{"formula": "Pt2AuAl", "sg": "P4/mmm", "xc": "r2SCAN meta-GGA", "B0 [GPa]": 199}
{"formula": "hexagonal Nb4Zn3", "sg": "P6/mmm", "xc": "HSE06 hybrid DFT", "B0 [GPa]": 166}
{"formula": "CuHf", "sg": "Pm-3m", "xc": "SevenNet-l3i5 (machine-learned potential)", "B0 [GPa]": 135}
{"formula": "rhombohedral La2Mn17", "sg": "R-3m", "xc": "PET-OMat-S (machine-learned potential)", "B0 [GPa]": 108}
{"formula": "orthorhombic In2O2ClBr", "sg": "Pmm2", "xc": "MACE-MPA-0+D3(BJ) (machine-learned potential)", "B0 [GPa]": 26}
{"formula": "tetragonal Zr2VNiGe2", "sg": "P-4m2", "xc": "DFT-LDA", "B0 [GPa]": 167}
{"formula": "trigonal Ba3SSe2", "sg": "P-3m1", "xc": "GGA-PBEsol", "B0 [GPa]": 42}
{"formula": "tetragonal HfPd8", "sg": "I4/mmm", "xc": "HSE06 hybrid DFT", "B0 [GPa]": 174}
{"formula": "monoclinic Cs4CdZnSn2", "sg": "C2/m", "xc": "MACE-MPA-0 (machine-learned potential)", "remark": "doubtful: it relaxed to a cell whose proportions differ from the given one's by over 8%", "B0 [GPa]": 13}
{"formula": "trigonal Ga4Al4Sb5As3", "sg": "P3m1", "xc": "PET-OMat-S (machine-learned potential)", "B0 [GPa]": 51}
{"formula": "trigonal Co3CuNi2", "sg": "P3m1", "xc": "MACE-MPA-0 (machine-learned potential)", "B0 [GPa]": 197}
{"formula": "trigonal W2PtCo2Si4", "sg": "P3m1", "xc": "PET-OMat-S (machine-learned potential)", "B0 [GPa]": 183}